Mg_3 on bare Si(100)-p(2×2) with tilted (buckled) dimers, lowest form found, unreacted with the surface by PBEsol (remark: the same calculation in r2SCAN+rVV10 missed its lab check; may include a change of the surface itself; a cluster fell apart in this method; the heaped form may be barely stable, or a saddle) → average adatom–adatom binding energy per atom of the cluster, isolated-adatom reference (positive = attractive) 0.01 eV, adatom detachment energy (one atom, final state an isolated adatom) 0.11 eV
a 4-atom Zn cluster on Cu(100), lowest form found, unreacted with the surface by PBEsol (remark: the same calculation in r2SCAN+rVV10 missed its lab check; a larger cell may hold a lower, longer shape) → average adatom–adatom binding energy per atom of the cluster, isolated-adatom reference (positive = attractive) 0.11 eV, adatom detachment energy (one atom, final state an isolated adatom) 0.12 eV, energy per atom above the bulk-metal reference -0.16 eV, binding energy per atom relative to free atoms (positive = bound) 1.74 eV, E_2 + E_2 − EN (adsorbed clusters, N the total number of atoms) 0.13 eV
Zn_2 cluster on Mo(110) with a 1/2 ML (2×1) O overlayer in threefold hollows, lowest form found, unreacted with the surface by RPBE (remark: the same calculation in r2SCAN+rVV10 missed its lab check) → average adatom–adatom binding energy per atom of the cluster, isolated-adatom reference (positive = attractive) 0.11 eV, adatom detachment energy (one atom, final state an isolated adatom) 0.22 eV, energy per atom above the bulk-metal reference 0.28 eV, binding energy per atom relative to free atoms (positive = bound) 0.46 eV
Pd_3/SiO₂(101) (α-cristobalite, 2.4 OSiMe3 nm⁻², 2.4 OH nm⁻²), lowest form found, unreacted with the surface by rev-vdW-DF2 (remark: the same calculation in r2SCAN+rVV10 missed its lab check; may include a change of the surface itself; an atom lies within the surface; rests on an intact structure that is metastable against reacting with the surface; the flat form isn't level) → average adatom–adatom binding energy per atom of the cluster, isolated-adatom reference (positive = attractive) 0.32 eV, adatom detachment energy (one atom, final state an isolated adatom) 0.66 eV, energy per atom above the bulk-metal reference 2.15 eV, binding energy per atom relative to free atoms (positive = bound) 1.87 eV
Pt_3 cluster on the clean InP(110) surface, lowest form found, including any reaction with the surface by r²SCAN+rVV10 (remark: this method missed its lab check; an atom lies within the surface; may include a change of the surface itself; it reacts with the surface, and a lower structure may well be missing) → average adatom–adatom binding energy per atom of the cluster, isolated-adatom reference (positive = attractive) 0.56 eV
supported In_6 cluster on a single layer of MoSe₂, lowest form found, unreacted with the surface by r²SCAN+rVV10 (remark: this method missed its lab check; a larger cell may hold a lower, longer shape) → average adatom–adatom binding energy per atom of the cluster, isolated-adatom reference (positive = attractive) 0.63 eV, binding energy per atom relative to free atoms (positive = bound) 1.85 eV, E_4 + E_2 − EN (adsorbed clusters, N the total number of atoms) 1.31 eV, E_3 + E_3 − EN (adsorbed clusters, N the total number of atoms) 1.88 eV
Fe_4 supported on β-Si₃N₄ (101̄0) with 4.5 NH₂ per nm² and 4.5 NH per nm², lowest form found, unreacted with the surface by HSE06+D3(BJ)//r²SCAN+rVV10 (remark: the same calculation in r2SCAN+rVV10 missed its lab check; may include a change of the surface itself; an atom lies within the surface; rests on an intact structure that is metastable against reacting with the surface) → average adatom–adatom binding energy per atom of the cluster, isolated-adatom reference (positive = attractive) 0.75 eV
a 4-atom Co cluster on bare wurtzite ZnO(10-10), lowest form found, unreacted with the surface by rev-vdW-DF2 (remark: the same calculation in r2SCAN+rVV10 missed its lab check; rests on an intact structure that is metastable against reacting with the surface; the flat form isn't level) → average adatom–adatom binding energy per atom of the cluster, isolated-adatom reference (positive = attractive) 0.79 eV, adatom detachment energy (one atom, final state an isolated adatom) 0.93 eV, energy per atom above the bulk-metal reference 1.80 eV, binding energy per atom relative to free atoms (positive = bound) 3.37 eV, E_2 + E_2 − EN (adsorbed clusters, N the total number of atoms) 1.05 eV